DFT results

PET-OMat-S (machine-learned potential) gives NaCu3Te2 (space group R-3m) a formation energy per atom of -0.21 eV atom⁻¹.
DFT-LDA predicts that Ti2N2Te (space group P-3m1) (remark: doubtful: it includes the strain energy of another functional's geometry) has a formation energy per atom of -1.47 eV atom⁻¹.
GGA-PBEsol gives Nb5MnPt4 (space group P4/mmm) a formation energy per atom of -0.51 eV atom⁻¹.
GGA-PBEsol gives BaMgMnO4 (space group I4mm, #107) (remark: doubtful: it relaxed to a cell whose proportions differ from the given one's by over 8%) a formation energy per atom of -2.20 eV atom⁻¹.
GGA-PBEsol predicts that Ru2CoSi (space group F-43m) has a formation energy per atom of 0.01 eV atom⁻¹.
SCAN predicts that CsBrF2 (space group R-3m) (remark: doubtful: it relaxed to a cell whose proportions differ from the given one's by over 8%) has a formation energy per atom of -1.96 eV atom⁻¹.
GGA-PBEsol predicts that FeCoCd (space group P63/mmc, #194) has a formation energy per atom of 0.44 eV atom⁻¹.
r2SCAN meta-GGA gives VMnFeGa (space group P4222) (remark: doubtful: the cell isn't fully relaxed) a formation energy per atom of -0.19 eV atom⁻¹.